Calculated properties

| Crystal | Case | Functional | Remark | Result |
|---|---|---|---|---|
| amorphous SiO2 with 4.1 OH per nm² | reaction O-H* + SiH2I2 → O-SiH2I* + HI, 1.45 nm² cell | optB88-vdW//r²SCAN+rVV10 | not checked against measurements; one patch of a glass that a learned potential made; the slab has a lower form | reaction energy (from the separated reactants to the adsorbed products) -0.81 eV; reaction energy (from the separated reactants to the separated products) -0.54 eV; desorption energy of the gaseous product 0.27 eV |
| amorphous InGaZnO$_4$ surface with an OH density of 6.9 nm⁻² | reaction MoO2Cl2 → MoO2Cl* + Cl* at a full inhibitor layer of aniline (bound by aniline + OH* → C6H6N* + H2O; 4.3 per nm²), cell footprint 1.16 nm² | HSE06-D3(BJ)//r²SCAN+rVV10 | not checked against measurements; one patch of a glass that a learned potential made; the slab has a lower form | reaction energy (from the separated reactants to the adsorbed products) -0.78 eV |
| reaction Al(Me-amd)Cl2* → AlCl2* + Me-amd* on Al-terminated θ-CuAl2(001) | Me-amd: N,N'-dimethylacetamidinate | r²SCAN+rVV10//rev-vdW-DF2 | this method puts whole depositions too far uphill | reaction energy (each species adsorbed separately) 0.29 eV |
| otherwise H-covered GaN(0001) | reaction CH3* + H* → CH2* + H2(g) (elimination from an adsorbed fragment; the group's H leaves with the other site's H) at two neighbouring top atoms (Ga-CH3 and Ga-H), H on three top atoms in four, 1.05 nm² cell | HSE06-D3(BJ)//r²SCAN+rVV10 | not checked against measurements | reaction energy (to the separated products) 2.06 eV; reaction energy (to the separated products, at the best site found) 1.93 eV; reaction energy (to the adsorbed products, before desorption) 1.91 eV; desorption energy of the gaseous product 0.15 eV |
| reaction C2* → 2 C* on N-terminated ε-TaN(10-11) | - | RPBE//rev-vdW-DF2 | not checked against measurements | reaction energy (each species adsorbed separately) 0.95 eV |
| reaction AlH(CH$_3$)$_2$Cl* + RuCl(CO)$_3$* → Al(CH$_3$)$_2$Cl* + RuHCl(CO)$_3$* on the Al-terminated RuAl(100) surface | - | optB88-vdW//rev-vdW-DF2 | this method puts whole depositions too far uphill | reaction energy (each species adsorbed separately) 0.31 eV |
| a-Si$_2$N$_2$O with mixed termination (1.7 NH$_2$ + 3.4 OH + 3.4 NH per nm²) | reaction O-H* + MoCl5 → O-MoCl4* + HCl at a full inhibitor layer of (dimethylamino)trimethylsilane (bound by SiMe3(NMe2) + H* → SiC3H9* + C2H7N; 2.5 per nm²), less one molecule per cell,, cell footprint 1.18 nm² | optB88-vdW//r²SCAN+rVV10 | not checked against measurements; its edge-sharing tetrahedra may be unusually reactive; one patch of a glass that a learned potential made; the slab has a lower form | reaction energy (from the separated reactants to the adsorbed products) -1.48 eV; reaction energy (from the separated reactants to the separated products) -1.02 eV |
| Si(CH$_3$)$_2$(OC(CH$_3$)(CHC(CH$_3$)(O)))* → Si(CH$_3$)(OC(CH$_3$)(CHC(CH$_3$)(O)))* + CH$_3$* on the Co(0001) surface | - | rev-vdW-DF2 | not checked against measurements | reaction energy (each species adsorbed separately) -0.27 eV |
| step MoF$_5$* + H* → MoF$_4$* + HF* on the Si-terminated (112) facet of the tetragonal phase of MoSi$_2$ | - | optB88-vdW//rev-vdW-DF2 | this method puts whole depositions too far uphill | reaction energy (each species adsorbed separately) 1.12 eV |
| SiH$_2$CH$_3$* dissociation to CH$_3$* + SiH$_2$* on Mo$_3$Si(110)-Si | - | RPBE//rev-vdW-DF2 | not checked against measurements | reaction energy (each species adsorbed separately) 0.28 eV |
| the reaction Ti(NH2)Cl* → Ti(NH2)* + Cl* on N/Ti-terminated TiN(100) | - | rev-vdW-DF2 | this method puts whole depositions too far uphill | reaction energy (each species adsorbed separately) 1.62 eV |
| non-crystalline Al$_3$O$_3$N | reaction Al-N + H2O → Al-OH + H-N of one molecule with one Al-N bond, lowest identified by screening such bonds | PBE0-D3(BJ) on r²SCAN+rVV10 geometries | the same calculation in r2SCAN+rVV10 missed its lab check on reaction energies; a learned potential made the glass; the search is unsure in glasses with a metal; the attacked bond doesn't fully break | reaction energy (from the free gas and the empty glass, negative if favourable) -1.19 eV |
| amorphous Si3N4 with 4.3 NH2 and 4.3 NH per nm² | reaction C6H5S* + H* → PhSH at a full inhibitor layer of benzenethiol (bound by PhSH + NH2* → C6H5S* + NH3; 3.4 per nm²), 1.16 nm² cell | rev-vdW-DF2//r²SCAN+rVV10 | r2SCAN+rVV10 missed its lab check on layers' densities and losses; its edge-sharing tetrahedra may be unusually reactive; one patch of a glass that a learned potential made; the slab has a lower form | reaction energy (to the adsorbed products) 2.76 eV; reaction energy (to the separated products) 3.56 eV; desorption energy of the gaseous product 0.79 eV |
| F-terminated Si(111) (one F per surface Si atom) | etch step (*Si)SiF3 + HCl(g) → *SiH + SiClF3(g) (HCl breaking the last Si-Si back bond; once the site has reacted with 2 F2), computational cell spanning 1.15 nm² in the surface plane | RPBE//r²SCAN+rVV10 | not checked against measurements; an adsorbed atom starts beneath the surface; may include the relief of strain in an etched pit; other bonds change too; the product probably lies well above its usual form | reaction energy (from the separated reactants to the separated products) -1.43 eV |
| the reaction Al(CH3CH(CH2)CH3)(Cp)* → Al(CH3CH(CH2)CH3)* + (Cp)* on Al-terminated Al3Ta(110) | - | RPBE//rev-vdW-DF2 | this method puts whole depositions too far uphill | reaction energy (each species adsorbed separately) -0.15 eV |
| SiH$_3$N(CH$_3$)$_2$(ads) → SiH$_2$N(CH$_3$)$_2$(ads) + H(ads) on Si-terminated TaSi$_2$(10-12) | - | optB88-vdW//rev-vdW-DF2 | not checked against measurements | reaction energy (each species adsorbed separately) -0.52 eV |